Crystal & Space group & System & Theory & Remark & γ$_{surf}$ [J/m²] \\
\hline
monoclinic K$_2$Na$_3$SiP$_3$ & P2$_1$/c, #14 & (011) face & r²SCAN & may be polar & 0.46 \\